First-principles data

tetragonal NiCoNbSi₂ [I-4m2]
functional: PBE
net moment: 0.08 μB/atom

InGaO3 [R3c], +1.6% biaxial strain in the (11-20) plane
functional: r2SCAN
strain normal to the (11-20) plane: -1.269 %

tetragonal NbSnGe₂ [P-4m2]
functional: RPBE
density of states within about 0.2 eV of the Fermi level: 0.800 states/eV per atom
mean Fermi velocity: 3.335 10⁵ m/s
shear modulus (Hill average): 6.25 GPa
Young's modulus (Hill average): 18.03 GPa
elastic constant C11: 59.18 GPa
elastic constant C12: 47.33 GPa

tetragonal Cu₂AuTi [P4/mmm], -3% (001) biaxial strain, out-of-plane dimension fixed
functional: PBEsol
net moment: 0.12 μB/atom

tetragonal PbAl₂GaMn₂ [P4mm]
functional: PBE
volume: 17.0 Å³/atom

orthorhombic Fe₆CoMn [Pmm2], pressure: 4 GPa
functional: PBEsol
lattice constant a: 3.849 Å
lattice constant b: 4.863 Å
lattice constant c: 4.215 Å
density: 9.451 g/cm³
mean distance to the nearest neighbour: 2.379 Å
shortest distance from Mn to its first shell of neighbours: 2.386 Å

trigonal SiGe [P-3m1], +3% (0001) biaxial strain
functional: PBE
energy relative to the unstrained cell: 21.38 meV/atom
mean in-plane stress, positive in tension: 4.888 GPa

rutile TiO2 [P42/mnm]
functional: B3LYP
computed band gap: 3.64 eV
measured: band gap = 3.03 eV (rutile, direct forbidden)

NaCl-type LiBr
functional: GW (G0W0@LDA)
computed band gap: 7.28 eV
measured: band gap = 7.6 eV (NaCl structure)

Hf3Mn [P4/mmm]
functional: PET-OMat-S (machine-learned potential)
lowest optical phonon at the zone centre (negative if imaginary): 67.91 cm⁻¹

rhombohedral InScO₃ [R3c]
functional: SevenNet-l3i5 (machine-learned potential)
lowest optical phonon at the zone centre (negative if imaginary): 134.0 cm⁻¹

tetragonal AlGaZnSe₄ [I-4]
functional: r2SCAN
computed smallest direct gap: 2.545 eV